{"formula": "transition state of the gas-phase ligand exchange NbH3Cp2 + AlCl3 → NbH3CpCl + AlCpCl2", "case": "singlet PES, step 2/2", "xc": "ωB97X-D3(BJ)", "Nb-C bond length (bond that breaks during the reaction) [Å]": 2.90, "Mayer bond order (MBO) of the Nb–C bond cleaved during the reaction": 0.23, "Al-Cl bond length (bond that breaks during the reaction) [Å]": 2.21, "Mayer bond order (MBO) of the Al–Cl bond cleaved during the reaction": 0.82, "r_Nb–Cl (bond formed during the reaction) [Å]": 2.60, "Mayer bond index of the Nb-Cl bond that the reaction creates": 0.49}
{"formula": "the gas-phase ligand exchange Nb(CH3)3Cl2 + Zn(C2H5)2 → Nb(C2H5)(CH3)2Cl2 + Zn(C2H5)(CH3)", "xc": "ωB97X-D3(BJ)", "length of the newly formed Nb–C bond in the first product [Å]": 2.13, "Mayer bond order of the new Nb-C bond in the first product": 1.08, "first product's Hirshfeld charge on niobium [e]": 0.78, "newly formed Zn–C bond distance in product 2 [Å]": 1.94, "Mayer bond order between the newly bonded Zn and C atoms in the second product": 1.01, "Hirshfeld charge on Zn in the second product [e]": 0.48}